Simulation summary

| Compound | Space group | System | Functional | Remark | Result |
|---|---|---|---|---|---|
| cesium lithium mercury sulfide CsLiHgS₂ | No. 67 | Hg_{Cs} defect, optimal growth conditions for forming the defect | r2SCAN+rVV10 with HSE06 band edges | - | formation energy at the VBM for charge state +1 0.37 eV; formation energy at the VBM for charge state 0 1.72 eV; formation energy at the VBM for charge state -1 2.56 eV |
| orthorhombic lanthanum tantalate | - | Laᵢ defect | r2SCAN with HSE06 band edges | further charges may be stable; The perfect crystal gains by a distortion that a defect or a carrier set off in another calculation, so it is probably unstable at 0 K, and these numbers are for the undistorted form | number of unpaired electrons in the +3 charge state 0.00; number of unpaired electrons in the +2 charge state 1 |
| zinc hexafluorogermanate | No. 148 | (011̄2) facet, F-terminated, with 2 F beneath | DFT (r2SCAN) | - | displacement of surface fluorine atoms away from the middle of the slab 0.06 Å |
| zirconium silicide Zr₅Si₄ | No. 92 | isolated P solute atom | DFT (r2SCAN) | it replaces Si | ΔH_sol at saturation 0.08 eV; ΔV on adding the solute -3.4 Å³ per solute atom |
| ordered NiGe₀.₇₅Si₀.₂₅ | No. 11 | isolated Rh solute atom | DFT (r2SCAN) | it replaces Ni; with a chemical potential of -0.53 eV for the replaced atom | solution energy referenced to the solute's elemental chemical potential -1.24 eV |
| Ag2Ga2Te3Se | C2 | (11-1) surface, ending in AgTe over GaTe, from the bulk band edges | r2SCAN+rVV10 | - | electron affinity 4.41 eV |
| Sr2Bi2Ti2OF2 | I4/mmm | (103) surface, ending in half a plane of TiO over Bi | DFT (r2SCAN) | - | avg. surface energy γs 0.72 J m-2; mean direction-averaged surface stress (tensile positive) 1.2 N/m |
| rubidium strontium thorium sulfide Rb₂SrThS₄ | No. 10 | V_{Sr} defect | r2SCAN+rVV10 with HSE06 band edges | further charges may be stable | number of unpaired electrons in the +3 charge state 1; number of unpaired electrons in the +2 charge state 0.00; number of unpaired electrons in the -1 charge state 1; number of unpaired electrons in the -2 charge state 0.00 |
| barium lanthanum silver sulfide BaLaAgS₃ | No. 63 | (001) facet, terminated by half a plane of BaAgS, with S beneath, from the bulk band edges | hybrid DFT (HSE06) | - | VBM depth below vacuum 5.33 eV |
| Zr6FeSb2 | P-62m | (10-10) surface, ending in Zr over Sb | DFT (r2SCAN) | - | average surface stress (fxx + fyy)/2 (positive in tension) -0.3 N/m |
| B₆BrCs₃H₁₂Se₄ | No. 186 | small hole polaron | DFT (r2SCAN) | - | self-trapping energy 0.59 eV; energy level above the valence band maximum 1.39 eV; lattice distortion energy 0.80 eV |
| A-site-ordered perovskite Cu₃Fe₄O₁₂Y | - | - | r2SCAN+U | - | ΔE_hull 24 meV per atom; mass per unit volume 5.78 g/cc |